optB88-vdW//r²SCAN+rVV10 run on TiN(100) (clean surface), reaction MoCl5 → MoCl4* + Cl* at a full inhibitor layer of butylamine (bound by BuNH2 → C4H10N* + ½ H2; 5.6 per nm²), lateral cell area: 1.78 nm² (remark: not checked against measurements; from a constrained structure, not a true saddle) finished: E_TS − E(separated reactants) = -0.87 eV, ΔE_TS, inhibited minus uninhibited surface, each at its best site = 4.19 eV
rev-vdW-DF2//r²SCAN+rVV10 run on a-Al₂O₃ slab with 7.2 surface OH per nm², reaction [C4H11O3Si]* + Mo(CO)6 → [C4H11O3Si]Mo(CO)5* + CO at a full inhibitor layer of butyltrihydroxysilane (bound by Si(nBu)(OH)3 + OH* → SiC4H11O3* + H2O; 3.6 per nm²), less one molecule per cell,, lateral cell area: 1.11 nm² (remark: not checked against measurements; one patch of a glass that a learned potential made; the reference layer relaxed to a lower form; the slab has a lower form) finished: E_TS − E(separated reactants) = 0.86 eV, reaction barrier from the adsorbed state = 1.44 eV, ΔE_r for forming the adsorbed products from the non-interacting reactants = 0.34 eV, net reaction energy with reactants and products at infinite separation = 0.51 eV
ωB97M-V//r²SCAN+rVV10 run on a-Si₃N₄ surface bearing 4.3 NH₂ groups and 4.3 NH groups per nm², reaction Co(CO)3(NO) → Co(CO)2(NO)* + CO, lateral cell area: 1.16 nm² (remark: r2SCAN+rVV10 missed its lab check on barriers; its edge-sharing tetrahedra may be unusually reactive; its electronic state is in doubt; one patch of a glass that a learned potential made; the slab has a lower form) finished: E_TS − E(separated reactants) = 0.37 eV
optB88-vdW//r²SCAN+rVV10 run on clean Ru(0001), reaction MoO2Cl2 → MoO2Cl2* (between the inhibitors) at a full inhibitor layer of butanethiol (bound by BuSH → C4H9S* + ½ H2; 5.7 per nm²), less one molecule per cell,, lateral cell area: 1.57 nm² (remark: not checked against measurements; the top may be a constrained point on the way into the layer) finished: E_TS − E(separated reactants) = -0.55 eV
rev-vdW-DF2//r²SCAN+rVV10 run on clean W(110), reaction Hf(OtBu)4 → Hf(OtBu)3* + OtBu* (Hf(OtBu)4 = tetrakis(tert-butoxo)hafnium) at a full inhibitor layer of bis(dimethylamino)dimethylsilane (bound by SiMe2(NMe2)2 → SiC4H12N* + C2H6N*; 1.3 per nm²), lateral cell area: 1.48 nm² (remark: not checked against measurements; from a constrained structure, not a true saddle; the inhibitors move aside, over an unknown barrier) finished: E_TS − E(separated reactants) = 2.72 eV, reaction barrier from the adsorbed state = 3.48 eV, ΔE_TS, inhibited minus uninhibited surface, each at its best site = 4.95 eV
r²SCAN+rVV10 run on clean Cu(111), reaction Ru(EtCp)2 → Ru(EtCp)* + EtCp* (Ru(EtCp)2 = bis(ethylcyclopentadienyl)ruthenium) at a full inhibitor layer of trichloro(propyl)silane (bound by Si(nPr)Cl3 → SiC3H7Cl2* + Cl*; 2.0 per nm²), lateral cell area: 1.48 nm² (remark: not checked against measurements; a surface atom is drawn up, over an unknown barrier; from a constrained structure, not a true saddle; the inhibitors move aside, over an unknown barrier) finished: E_TS − E(separated reactants) = 2.02 eV, reaction barrier from the adsorbed state = 2.87 eV, ΔE_TS, inhibited minus uninhibited surface, each at its best site = 2.15 eV
optB88-vdW//r²SCAN+rVV10 run on a-SiO₂ slab with 4.1 surface OH per nm², reaction [C2H3O2]* + Ru(EtCp)2 → EtCp* + [C2H3O2]Ru(EtCp) (Ru(EtCp)2 = bis(ethylcyclopentadienyl)ruthenium) at a full inhibitor layer of acetic acid (bound by AcOH + OH* → C2H3O2* + H2O; 3.4 per nm²), less one molecule per cell,, lateral cell area: 1.45 nm² (remark: not checked against measurements; from a constrained structure, not a true saddle; one patch of a glass that a learned potential made; the slab has a lower form) finished: E_TS − E(separated reactants) = 1.79 eV, reaction barrier from the adsorbed state = 2.82 eV
r²SCAN+rVV10 run on amorphous HfO2 with 6.7 OH per nm², reaction O-H* + Ta(NMe2)5 → O-Ta(NMe2)4* + HNMe2 (first ligand exchange), 1.19 nm² cell (remark: this method missed its lab check on barriers; a barrierless path may exist; one patch of a glass that a learned potential made) finished: saddle-point energy relative to the separated reactants = -1.20 eV, backward barrier from the adsorbed products = 0.62 eV, effective energy barrier including the desorption step (largest climb from any state to any later state) = 0.32 eV
rev-vdW-DF2//r²SCAN+rVV10 run on a-Ta₂O₅ slab with 4.7 surface OH per nm², reaction Ru(tmm)(CO)3 → Ru(tmm)(CO)2* + CO (Ru(tmm)(CO)3 = tricarbonyl(trimethylenemethane)ruthenium) at a full inhibitor layer of bis(dimethylamino)dimethylsilane (bound by SiMe2(NMe2)2 + H* → SiC4H12N* + C2H7N; 3.1 per nm²), less one molecule per cell,, lateral cell area: 1.27 nm² (remark: not checked against measurements; one patch of a glass that a learned potential made; other bonds change too; the slab has a lower form) finished: E_TS − E(separated reactants) = 1.46 eV, reaction barrier from the adsorbed state = 1.87 eV, ΔE_TS, inhibited minus uninhibited surface, each at its best site = 0.57 eV, ΔE_r for forming the adsorbed products from the non-interacting reactants = 1.16 eV, net reaction energy with reactants and products at infinite separation = 1.26 eV